{"formula": "perovskite SrTiO3 with 2 Nb for Ti and 1 Sr vacancy in 4 formula units", "case": "lowest arrangement found, stress-free, space group C2, pseudocubic axes a ≤ b ≤ c", "xc": "DFT-PBEsol", "remark": "not checked against measurements; omits the quantum motion that keeps real SrTiO3 non-polar; includes local shifts around the defects", "polar displacement parallel to a averaged over titanium sites [Å]": 0.000, "mean polar off-centring of titanium along the b axis [Å]": 0.000, "mean Ti polar displacement along the c axis [Å]": 0.108}
{"formula": "the gas-phase reaction Al(CH2CHCH2)I2 → AlI2 + CH2CHCH2", "xc": "RPBE//PBE0-D3(BJ)", "remark": "not checked against measurements", "molar enthalpy of reaction at 298 K [kJ/mol]": 202.3}
{"formula": "gas-phase dissociation SiMe3(OPh)⁺ → SiMe3⁺ + OPh", "xc": "ωB97M-V//ωB97X-D3(BJ)", "remark": "not checked against measurements", "D(0 K) [eV]": 2.60}
{"formula": "ZrO2 in the tetragonal P42/nmc structure with Sb replacing 12.5% of the cations, charge-balanced by vacancies on 3.12% of the O sites", "case": "stress-free, one quasi-random Zr28Sb4O62 cell", "xc": "DFT-HSE06", "remark": "the same calculation in r2SCAN+rVV10 missed its lab check; the tetragonal cell is distorted, and is tetragonal only on average", "average low-frequency dielectric constant at constant strain": 35.3, "lowest principal low-frequency permittivity at constant strain, electronic plus ionic": 24.3, "intermediate principal clamped static permittivity ε^S": 38.6, "highest principal static relative permittivity at constant strain": 43.1}
{"formula": "gas-phase reaction NbF4(NHtBu) → NbF4 + NHtBu", "xc": "a collision-limit estimate on CCSD(T)//PBE0-D3(BJ)", "remark": "not checked against measurements", "log₁₀ of the upper-bound high-pressure-limit rate coefficient in s⁻¹ at 200 °C": -16.7, "log₁₀ of the upper-bound high-pressure-limit rate coefficient in s⁻¹ at 300 °C": -10.3, "log₁₀ of the upper-bound high-pressure-limit rate coefficient in s⁻¹ at 400 °C": -5.7}
{"formula": "clean W(110)", "case": "reaction Mo(CO)6 → Mo(CO)6* (between the inhibitors) at a full inhibitor layer of 2,2,6,6-tetramethyl-3,5-heptanedione (enol) (bound by Hthd → C11H19O2* + ½ H2; 1.3 per nm²), 1.48 nm² cell", "xc": "r2SCAN+rVV10", "remark": "not checked against measurements; its electronic state is in doubt; the top may be a constrained point on the way into the layer", "activation barrier relative to the adsorbed state [eV]": 1.08}
{"formula": "bond scission in a free AlCl2(NH2) molecule to form AlCl2 and NH2", "xc": "ωB97M-V//ωB97X-D3(BJ)", "remark": "not checked against measurements", "bond dissociation energy at 0 K [eV]": 4.64}
{"formula": "ditantalum nitride (Ta2N)", "sg": "P-3m1, #164", "xc": "PBEsol + Boltzmann transport", "remark": "the same calculation in r2SCAN missed its lab check", "electron-phonon resistivity at 295 K along [100] [μΩ cm]": 17.0, "electrical resistivity due to phonon scattering at 295 K, current along c [μΩ cm]": 10.7, "phonon-limited electrical resistivity at 295 K, averaged over directions [μΩ cm]": 14.2}
{"formula": "amorphous ternary oxide containing gallium and zinc in a mole ratio of 2 to 1", "case": "Zn atom (neighbours O at 2.07, 2.07, 2.09, 2.11 and 2.22 Å; nearest metal Zn at 2.95 Å; 4.59 Å from the defect) at an O vacancy (charge +1; the missing O was bonded to 3 Ga; nearest metals Ga at 1.9 Å, Ga at 2.1 Å, Ga at 2.4 Å, Ga at 2.8 Å and Zn at 3.1 Å)", "xc": "LAK on r2SCAN geometries", "remark": "not checked against measurements; a learned potential made the glass; the isotropic part lacks core polarization; this form is never the stable one in HSE06", "isotropic ⁶⁷Zn hyperfine coupling constant [MHz]": 14.8, "smallest-magnitude principal value of the ⁶⁷Zn hyperfine tensor [MHz]": 14.1, "intermediate-magnitude principal value of the ⁶⁷Zn hyperfine tensor [MHz]": 14.3, "largest-magnitude ⁶⁷Zn A-tensor principal component [MHz]": 16.1}
{"formula": "Si dangling bond back-bonded to three O atoms near the Si(001)/SiO2 interface, model 2", "case": "2.6 Å into the amorphous SiO2 from interface 1, total charge 0, reaction: Si-H + H′2 → Si-H′ + HH′", "xc": "r2SCAN+rVV10", "remark": "one path at one site in one model; the same calculation in HSE06 missed its lab check", "energy barrier from the initial state to the transition state [eV]": 2.73, "reverse activation energy [eV]": 2.71, "reaction energy, ΔE [eV]": 0.02}
{"formula": "CH3OH adsorbed on Ru(0001) precovered with 1.9 (EtCp) per nm²", "case": "1.59 nm² cell", "xc": "optB88-vdW//rev-vdW-DF2", "remark": "the same calculation in rev-vdW-DF2 missed its lab check on clean surfaces; the clean surface's cell may differ in width; it binds differently on the clean surface", "ΔE_ads relative to the clean surface (positive = weaker adsorption) [eV]": 0.15}
{"formula": "single Ca vacancy on CaSi2(11-20) (R-3m structure, Ca/Si termination)", "case": "top atoms shifted to the lowest form found in the cut's own cell", "xc": "DFT-PBEsol", "remark": "not checked against measurements; its lowest form is 2 × Si vacancy plus Si on Ca's site plus Si adatom; may not be converged with the cell's size; may depend on the cell's size; this form of the face wouldn't be stable in equilibrium", "effective formation energy for the stoichiometric composition of the bulk at 300 °C, relative to that bulk [eV]": 0.22}